Within rev-vdW-DF2, the band of the C-C stretch of CH bonded to two C and Hf (the lower in wavenumber of 2 such; 2 modes per cell) at the reacting site after the step O-H* + HfCp2Cl2 → O-Hf(C5H5)2Cl* + HCl on α-cristobalite SiO2(101) with 4.9 single silanols per nm² (1.6 nm² cell) (remark: such values missed their lab check in r2SCAN+rVV10; the product may have lower forms) is found to have an intensity-weighted average harmonic wavenumber of 1129 cm^-1.